A neutral Hg vacancy in HgZnSTe in R3m (28-atom cell) was studied in GGA-PBE, where its mean radial displacement of the defect's first coordination shell (positive outward) equals -0.118 Å and its displacement d_max of the most displaced host atom equals 0.225 Å.

A neutral Cu-on-Ni antisite defect (Cu_Ni) (next to 2 Au, 1 Cu, 3 Fe and 6 Ni) in monoclinic Fe₂Ni₂AuCu in Pm (36-atom cell) was studied in GGA-PBE, where its mean radial displacement of the defect's first coordination shell (positive outward) equals 0.016 Å and its displacement d_max of the most displaced host atom equals 0.027 Å.

Within GGA-PBEsol, a neutral Fe vacancy defect (v_Fe) in collapsed tetragonal CaFe₂As₂ (25-atom cell) is found to have a mean radial displacement of the defect's first coordination shell (positive outward) of -0.159 Å and a displacement d_max of the most displaced host atom of 0.170 Å.

A neutral Ge-on-Si antisite defect (Ge_Si) in rhombohedral Ru₄Ge₃Si in R3 (32-atom cell) was studied in r²SCAN, where its mean radial displacement of the defect's first coordination shell (positive outward) equals 0.044 Å and its displacement d_max of the most displaced host atom equals 0.060 Å.

A neutral In vacancy in InPS4 in I-4 (30-atom cell) was studied in GGA-PBEsol, where its mean radial displacement of the defect's first coordination shell (positive outward) equals -0.408 Å and its displacement d_max of the most displaced host atom equals 1.741 Å.

A neutral O vacancy defect (v_O) (site 3 of 3) in orthorhombic NbTi₃O₈ in Cmmm (24-atom cell) was studied in r²SCAN, where its mean radial displacement of the defect's first coordination shell (positive outward) equals 0.327 Å and its displacement d_max of the most displaced host atom equals 0.408 Å.

Within PBE+D3(BJ), a neutral Bi vacancy defect (v_Bi) (site 2 of 3) in nevskite (BiSe) in P3̄m1 (36-atom cell) is found to have a mean radial displacement of the defect's first coordination shell (positive outward) of 0.072 Å and a displacement d_max of the most displaced host atom of 0.261 Å.

Within GGA-PBE, a neutral Y vacancy defect (v_Y) in tetragonal YMgBiSb in P4/nmm (32-atom cell) is found to have a mean radial displacement of the defect's first coordination shell (positive outward) of -0.006 Å and a displacement d_max of the most displaced host atom of 0.175 Å.

Within r²SCAN, a neutral Ca vacancy defect (v_Ca) in MgCu2-type CaAl₂ (24-atom cell) is found to have a mean radial displacement of the defect's first coordination shell (positive outward) of -0.015 Å and a displacement d_max of the most displaced host atom of 0.201 Å.

Within LDA, a neutral Ru vacancy in Ru in Fm-3m (27-atom cell) is found to have a mean radial displacement of the defect's first coordination shell (positive outward) of 0.025 Å and a displacement d_max of the most displaced host atom of 0.025 Å.

Within GGA-PBEsol, a neutral Ni-on-Ti antisite defect (Ni_Ti) in tetragonal BeTiNi₂ in P4/mmm (32-atom cell) is found to have a mean radial displacement of the defect's first coordination shell (positive outward) of -0.061 Å and a displacement d_max of the most displaced host atom of 0.120 Å.

A neutral Si vacancy (site 3 of 3) in SnSi3Ge4 in P3m1 (32-atom cell) was studied in LDA, where its mean radial displacement of the defect's first coordination shell (positive outward) equals -0.256 Å and its displacement d_max of the most displaced host atom equals 0.523 Å.